[DFT-r2SCAN] ε-FeO(OH) in Pmn21: density = 4.46 g/cm³, energy above competing phases = 7 meV/atom, cohesive energy = 4.61 eV/atom; vs experiment: FeO(OH) (α, goethite, Pnma): density = 4.26 g/cm³
[DFT-r2SCAN] KTaWO₆ in P4₁: density = 5.92 g/cm³, energy above competing phases = 10 meV/atom, cohesive energy = 6.44 eV/atom
[DFT-r2SCAN] KCrTe in P4/nmm: density = 4.10 g/cm³, energy above competing phases = 133 meV/atom, cohesive energy = 2.84 eV/atom
[r²SCAN+rVV10] KNaY₂Te₄ in R-3m: density = 4.72 g/cm³, energy above competing phases = 1 meV/atom, cohesive energy = 4.22 eV/atom
[DFT-r2SCAN] RbClO₄ in P2₁/m: density = 3.04 g/cm³, energy above competing phases = 44 meV/atom, cohesive energy = 2.92 eV/atom; vs experiment: RbClO4 (Pnma): density = 3.01 g/cm³
[r²SCAN+rVV10] Co5S4Br2 in P-3m1: density = 4.74 g/cm³, energy above competing phases = 134 meV/atom, cohesive energy = 4.05 eV/atom, states at Fermi level = 0.64 per eV per atom
[DFT-r2SCAN] MoO₃ in P-1: density = 4.42 g/cm³, energy above competing phases = 38 meV/atom, cohesive energy = 5.57 eV/atom; vs experiment: MoO3 (orthorhombic, Pnma): density = 4.692 g/cm³, cohesive energy = 2136 kJ/mol (atomization energy at 0 K)
[DFT-r2SCAN] FeCoSi in P6₃/mmc: density = 7.12 g/cm³, energy above competing phases = 142 meV/atom, cohesive energy = 4.93 eV/atom, states at Fermi level = 0.63 per eV per atom
[DFT-PBE] KCuPtSe₃ in Cmcm: density = 6.18 g/cm³, energy above competing phases = 95 meV/atom, cohesive energy = 3.44 eV/atom, states at Fermi level = 0.35 per eV per atom
[DFT-r2SCAN] TiV₂Ge₃Sb₃ in P4/nmm: density = 7.59 g/cm³, energy above competing phases = 61 meV/atom, cohesive energy = 3.95 eV/atom, states at Fermi level = 0.34 per eV per atom
[DFT-r2SCAN] CsLiCdS₂ in P3m1: density = 4.01 g/cm³, cohesive energy = 3.06 eV/atom
[DFT-r2SCAN] RbFeS₂ in Immm: density = 3.15 g/cm³, energy above competing phases = 9 meV/atom, cohesive energy = 3.88 eV/atom; vs experiment: RbFeS2 (C2/c): density = 3.21 g/cm³ (X-ray density, X-ray diffraction)
[r²SCAN+rVV10] CsHgSbSe3 in Cmc21: density = 6.05 g/cm³, energy above competing phases = 23 meV/atom, cohesive energy = 2.70 eV/atom
[r²SCAN+U] LiAlVF₆ in P4₂nm: density = 3.47 g/cm³, energy above competing phases = 12 meV/atom
[DFT-r2SCAN] RaInGeH in P3m1: density = 6.75 g/cm³, cohesive energy = 3.02 eV/atom
[DFT-r2SCAN] FeB₃ in C2/m: density = 4.94 g/cm³, energy above competing phases = 41 meV/atom, cohesive energy = 5.90 eV/atom, states at Fermi level = 0.27 per eV per atom
[r²SCAN+rVV10] Na3YCl6 in R-3: density = 2.38 g/cm³, energy above competing phases = 15 meV/atom, cohesive energy = 3.92 eV/atom
[r²SCAN+U] Ba₂MnF₆ in I4/mmm: density = 5.19 g/cm³, energy above competing phases = 23 meV/atom
[r²SCAN+rVV10] Ta₂NiTe₂ in C2/m: density = 9.59 g/cm³, energy above competing phases = 107 meV/atom, cohesive energy = 5.60 eV/atom, states at Fermi level = 0.59 per eV per atom
[DFT-PBE] Cs₂LiGaF₆ in P-3m1: density = 4.16 g/cm³, energy above competing phases = -23 meV/atom, cohesive energy = 4.08 eV/atom
[r²SCAN+rVV10] Rb₃Au₃PbTe in R3m: density = 7.53 g/cm³, energy above competing phases = 104 meV/atom, cohesive energy = 2.92 eV/atom
[DFT-r2SCAN] Cu₂ZnTcO₆ in P1: density = 6.07 g/cm³, energy above competing phases = 82 meV/atom, cohesive energy = 4.43 eV/atom, states at Fermi level = 0.07 per eV per atom
[r²SCAN+U] Na3FeO4 in Pmn21: density = 3.13 g/cm³
[r²SCAN+rVV10] Tl₂PdBr₅Cl in I4mm: density = 6.15 g/cm³, energy above competing phases = 2 meV/atom, cohesive energy = 2.67 eV/atom
[DFT-PBE] MgTaS₃ in Cmcm: density = 5.68 g/cm³, energy above competing phases = 228 meV/atom, cohesive energy = 4.75 eV/atom, states at Fermi level = 0.29 per eV per atom
[r²SCAN+rVV10] LaAcCl₆ in P2₁/m: density = 4.37 g/cm³, energy above competing phases = 4 meV/atom, cohesive energy = 4.90 eV/atom
[r²SCAN+rVV10] HfZr₃O₆Te₂ in P4mm: density = 7.27 g/cm³, cohesive energy = 6.98 eV/atom
[DFT-r2SCAN] NaMnAlAs2 in P-4m2: density = 3.47 g/cm³, energy above competing phases = 86 meV/atom, cohesive energy = 3.30 eV/atom
[DFT-r2SCAN] Hf3Co2RuSn3 in P-62m: density = 11.50 g/cm³, energy above competing phases = 46 meV/atom, cohesive energy = 5.37 eV/atom, states at Fermi level = 0.38 per eV per atom
[DFT-r2SCAN] RhGe₃BAs₄ in P1: density = 6.34 g/cm³, energy above competing phases = 48 meV/atom, cohesive energy = 4.07 eV/atom
[r²SCAN+rVV10] HTT La₂NiO₄: density = 7.16 g/cm³, energy above competing phases = -13 meV/atom, cohesive energy = 6.57 eV/atom; vs experiment: La2NiO4 (Fmmm): density = 7.02 g/cm³ (powder, 298 K, from literature cell parameters, X-ray density)
[DFT-PBE] BaHgTe in F-43m: density = 5.93 g/cm³, energy above competing phases = 187 meV/atom, cohesive energy = 2.51 eV/atom